Computed values

rev-vdW-DF2 gives adsorbed CCCCC on Si-terminated CoSi2(111) (remark: the surface itself rearranges) a net QTAIM charge on the adsorbate of -4.25 e, an adsorbate-induced work function change, one adsorbate per 1.12 nm² of -0.18 eV and a highest adsorbate normal-mode frequency (harmonic approximation) of 1315 1/cm.

PBE0-D3(BJ) gives the gas-phase reaction Cu(hfac)(C2H4) → Cu(hfac) + C2H4 (hfac: hexafluoroacetylacetonato) a d_reactant(Cu-C), leaving ligand of 1.973 Å, a summed Wiberg-Mayer bond order to the departing ligand of 0.81, a total Bader charge of the departing ligand in the reactant complex of -0.02 e and an unrelaxed electronic dissociation energy of 205 kJ mol⁻¹.

r2SCAN+rVV10 predicts that the band of the Hf-O stretch of OH bonded to two Hf (mixed with the skeletal bend at Hf bonded to three Cl and three O; one mode per cell) at the reacting site after the step O-H* + HfCl4 → O-HfCl3* + HCl on (-111) facet of monoclinic HfO2 hydroxylated to 2.3 terminal and 2.3 bridging OH sites per nm² (1.3 nm² cell) (remark: such values missed their lab check in r2SCAN+rVV10; the product may have lower forms; less sure, as it couples to atoms that were held) has a harmonic wavenumber of 437 1/cm and a ν̃_harm with H replaced by ²H of 424 1/cm.

HSE06 (partly with r2SCAN force constants) + T-matrix and Boltzmann transport gives a Ni-for-Mg substitution (NiMg) in Mg1 O1 (space group Fm-3m) (neutral, 2 unpaired electrons, 1e20 defects/cm³, 300 K, relaxation-time approximation) (remark: the same calculation in r2SCAN missed its lab check; leaves out scattering by the defect's spin or reorientation) a 50% accumulation frequency of the lattice thermal conductivity of 6.2 THz and a phonon MFP at 50% thermal conductivity accumulation of 31 nm.

r2SCAN on HSE06 geometries gives a C-for-O substitution paired with a P-for-Si substitution (CO–PSi) in α-quartz SiO2 (charge 0, spin 1/2, about C1 symmetry, nucleus: O with 2 Si at 1.61 to 1.63 Å, 2.81 Å from the atom with the most spin) a nuclear quadrupole coupling constant of ¹⁷O of -4.93 MHz and a Voronoi atomic spin population ρ of 0.027 electrons.

RPBE//r2SCAN+rVV10 predicts that the reaction SiH4(g) → SiH3* + H* (dissociative adsorption) at two neighbouring rebonded atoms at a step's foot (bare Si and bare Si) on clean Si(001)-2×1 with rebonded SB steps (4.73 nm² cell) (remark: not checked against measurements; a structure isn't fully relaxed; its electronic state is in doubt; the steps were kept buckled, though a level form with spins is lower in some methods) has a reaction energy relative to the separated reactants of -1.80 eV.

r2SCAN-D4/SMD//B3LYP-D4 with no outer waters and a literature proton hydration energy gives the aqueous half-reaction [Fe(C4H4O6)(H2O)4]⁺ + e⁻ ⇌ [Fe(C4H4O6)(H2O)3] + H2O (ligand, in any protonation state: L-tartrate) (remark: the same calculation in ωB97M-V/SMD missed its lab check; the method's mean absolute error on like measurements is 0.26 V) an E°_red (vs. SHE) of 0.26 V.

r2SCAN + SOC + Boltzmann transport with a constant mean free path gives thiospinel CuZr2S4 (r2SCAN structure) (remark: the same calculation in r2SCAN missed its lab check) an ordinary low-field Hall coefficient RH at 295 K (negative for electrons) of -8.19 ×10⁻¹⁰ m³/C.

r2SCAN on HSE06 geometries gives a missing As atom paired with an interstitial H atom (V(As)–H(i)) in ZB GaAs (charge +1, spin 1/2, about Cs symmetry, nucleus: Ga with 1 H at 1.60 Å and 3 As at 2.45 to 2.46 Å, 3.94 Å from the atom with the most spin) (remark: this charge is never the stable one) a Voronoi atomic spin population ρ of 0.028 electrons.

DFT (r2SCAN) predicts that Si3N4 (space group P63/m) (β-Si3N4-type structure, in tension along [0001], other stresses relaxed) (remark: on a k-mesh that may miss the band edges) has a calculated Eg at 0% strain in tension of 4.99 eV, a calculated Eg at 1% strain in tension of 4.76 eV, a calculated Eg at 2.5% strain in tension of 4.42 eV, a calculated Eg at 5% strain in tension of 3.89 eV, a calculated Eg at 7.5% strain in tension of 3.40 eV and a calculated Eg at 10% strain in tension of 2.97 eV.

r2SCAN on r2SCAN+rVV10 geometries predicts that one H2 molecule in organosilicate glass (SiCOH) with 25% of the bridging O atoms replaced by CH2 (Si32C16O48H32 supercell) (at one cell's bottleneck, in a ring of 7 Si and 7 O atoms, centred 2.48 Å from the nearest atom of the undisturbed glass, closest contact H to O 2.25 Å) (remark: not checked against measurements; the glass is a bond-switching model) has an energy barrier for permeation from the gas phase to the highest saddle point on the most favourable path through the glass of 0.20 eV and an energy barrier for diffusion along the easiest path through the glass (highest point minus lowest-energy site) of 0.24 eV.

B2GP-PLYP-D3(BJ)//ωB97X-D3(BJ) predicts that the electron-induced dipolar dissociation of gaseous RuO2Cl2 into O⁻ and RuOCl2⁺ (remark: not checked against measurements; spin-contaminated) has a thermochemical threshold at 0 K of 12.75 eV.

DFT (r2SCAN) gives an O atom (bonded to 2 In and 1 Ga; to 2 In, 1 Ga and 1 Zn without the defect; 3.49 Å from the defect) at interstitial H (charge -1; as a hydroxyl; nearest metals Ga at 2.3 Å, In at 2.4 Å, In at 2.6 Å, Zn at 2.7 Å and In at 2.7 Å) in a-InGaZnO (In:Ga:Zn = 4:1:1) (remark: not checked against measurements; a learned potential made the glass; metals trap two of the electrons, and in HSE06 such forms are almost never as stable as charge +1; without the cell's charged background, about 0.2 eV higher per unit of positive charge; with the core hole its sign may differ) an O 1s binding energy shift without final-state effects, relative to the O average in the defect-free film of -0.23 eV and an initial-state chemical shift of the O 1s XPS binding energy from the same atom's defect-free value of -0.60 eV.

r2SCAN with half a core hole predicts that an O atom (neighbours Ga at 2.02 Å (which has 5 O), Ga at 2.08 Å (4 O), In at 2.14 Å (4 O), In at 2.24 Å (5 O)) in a-InGaZnO4 (low density, 5.24 g/cc) (defect-free, quenched sample 3, 1 eV broadening, energy scale calibrated to ZnO's measured peak) (remark: such values missed their lab check; a learned potential made the glass) has an energy of the 5th of 5 peaks in the oxygen K-edge X-ray absorption spectrum of 544.9 eV.

DFT (r2SCAN) gives a Zn atom (bonded to 4 O at 1.92 to 2.13 Å) in amorphous In-Zn-O with In:Zn = 1:2 (defect-free, quenched sample 2) (remark: such values missed their lab check; a learned potential made the glass) a C_Q (e²qQ/h) of ⁶⁷Zn of 40.6 MHz and a quadrupolar asymmetry parameter ηQ of 0.58.

RPBE//rev-vdW-DF2 predicts that C2H5* ⟶ C2H4* + H* at the Ni-terminated (100) facet of δ-phase Ni2Si (lattice constants b < a < c) has an Ea from the adsorbed reactant of 0.23 eV.